Calculated properties

diamond-cubic Ge (Fd-3m), Sb on Ge's site next to a vacancy of Ge, at the measured lattice, charge -3, atom: Ge with 4 Ge at 2.49 to 3.20 Å, 2.0 Å from the defect; r2SCAN ΔSCF (remark: such values missed their lab check; one k-point can split like atoms by about 0.3 eV); Ge 2p core-level binding energy shift from the defect-free crystal: -1.22 eV; Ge 2p BE shift due to initial-state effects, relative to the perfect lattice: -1.21 eV; ΔE_B(Ge 2p) due to final-state effects (vs. the pristine host): -0.01 eV
reaction Rh(CH2CHCHCH2)(Cp)* + O* → Rh(CH2CHCHCH2)* + cyclo[CH(O)CHCHCHCH]* on Rh(100); rev-vdW-DF2 (remark: this method puts whole depositions too far uphill; an adsorbate's ring lies on the surface, and has nearly left its metal); ΔE of reaction with adsorbates at infinite separation: 0.03 eV
reaction [Mg(H₃SiO₄)(H₂O)₅]⁺(aq) ⇌ [Mg(H₃SiO₄)(OH)(H₂O)₄](aq) + H⁺(aq), ligand, in any protonation state: silicate; PBE0-D3(BJ)/SMD//B3LYP-D4 with no outer waters and a literature proton hydration energy (remark: the same calculation in ωB97M-V/SMD missed its lab check; the method's mean absolute error on like measurements is 4.1 log units); acid ionization constant (pK_a) at 25 °C: 13.7
bilayer of HfSSe (Se-Hf-S from the bottom) on ZrS₂ in AbC BaC stacking, atomic planes listed from the bottom, A/B/C for anions, layers strained to share one in-plane unit cell; optB86b-vdW (remark: not checked against measurements); VBM relative to the vacuum level above: -5.860 eV; conduction-band minimum (CBM) measured from the upper-surface vacuum level: -5.483 eV
gaseous VCl3(SMe), name: trichloro(methanethiolato)vanadium; binary-encounter-Bethe (BEB) theory on G0W0 levels//ωB97X-D3(BJ) (remark: not checked against measurements); total electron impact ionisation cross-section at 10 eV: 0.0189 Å²; total electron impact ionisation cross-section at 12 eV: 0.493 Å²; total electron impact ionisation cross-section at 15 eV: 3.10 Å²; total electron impact ionisation cross-section at 20 eV: 8.01 Å²; total electron impact ionisation cross-section at 30 eV: 14.5 Å²; total electron impact ionisation cross-section at 50 eV: 19.6 Å²
[B(C₂H₄NO₂)(C₂H₅NO₂)(OH)₂] in aqueous solution, tetrahedral, singlet, ligand bound by 1 amine N and 1 carboxyl O, protonated at amine N; ligand, in any protonation state: glycinate; B3LYP-D4/C-PCM with no outer waters; O–H bond length for the most positively charged H: 0.967 Å; ZPE correction: 495.2 kJ mol⁻¹; number of atoms directly bonded to the boron atom: 4
the aqueous cleavage of the Si-H bond of Si(SiH3)2(OH)-H (a cluster model of silicon) by OH⁻, 3 further explicit waters, etchant at 1 mol/L, associative path; ωB97M-V/C-PCM//B3LYP-D4 (remark: this method missed its lab check); free energy of intermediate 1 (adduct) at 25 °C with respect to the separated reactants: 6.8 kJ mol⁻¹; ΔG(separated reactants → Int2) at 25 °C, with the bond cleaved and a new substituent on the central atom: 20.0 kJ mol⁻¹
(111)-oriented bixbyite Y₂O₃ with a clean surface, ligand transfer O* + BF3 → O-BF2* + F*, which hands F to a top Y atom (originally bonded to 5 O), periodic surface cell, 1.94 nm² in area; ωB97M-V//r2SCAN+rVV10 (remark: not checked against measurements; the ligand ends on another atom); activation energy from the adsorbed state: 0.48 eV; relative energy of the transition state, with the separated reactants as zero: -2.49 eV; backward reaction barrier: 0.52 eV
θ-Al2O3 (C2/m), Hf on Al's site next to N on O's site, in its lowest form at each charge; HSE06 hybrid DFT (remark: not checked against measurements); relaxation volume at charge -1, Fermi level at the top of the valence band: 14.5 Å3; relaxation volume for q = -1, E_F at the CBM: 7.2 Å3
bixbyite In2O3 (Ia-3), N on O's site next to interstitial H, net spin 1 μB at charge +3 and 0 μB at charge +2, in a metastable form at charge +3; HSE06 hybrid DFT (remark: it has rearranged away from the named sites; one charge is never the lowest (negative U); the pair isn't bound at some charges; one vibration describes it poorly; such barriers missed their lab check, and real ones can be far lower); classical electron trapping barrier from configuration-coordinate potential energy curves, defect charge +3 before capture: 0.09 eV; Marcus-theory energy barrier to electron capture, initial charge +3: 0.10 eV
H interstitial in 3:1:2 (In:Hf:Zn) amorphous In-Hf-Zn oxide, 145-atom supercell, sample 3; HISS + transition-state theory with r2SCAN prefactors (remark: a learned potential made the glass; the activation energy is too high, to judge by measurements on In-Ga-Zn oxides); trap-limited defect diffusivity at 100 °C as log10(D in cm²/s), E_F at the CBM, trapping in charge state -1: -19.5; trap-limited defect diffusivity at 200 °C as log10(D in cm²/s), E_F at the CBM, trapping in charge state -1: -15.6; trap-limited defect diffusivity at 300 °C as log10(D in cm²/s), E_F at the CBM, trapping in charge state -1: -13.1; trap-limited defect diffusivity at 400 °C as log10(D in cm²/s), E_F at the CBM, trapping in charge state -1: -11.3
amorphous Si2N2O with 1.7 NH2, 3.4 OH and 3.4 NH per nm², reaction NH2* + N2H4 → NHNH2* + NH3 (surface group's replacement), simulation box cross-sectional area: 1.18 nm2; HSE06-D3(BJ)//r2SCAN+rVV10 (remark: not checked against measurements; one patch of a glass that a learned potential made); energy of adsorption of the unreacted species (exothermic taken as negative): -0.96 eV; ΔE_rxn (separated reactants → separated products, best site found): -0.35 eV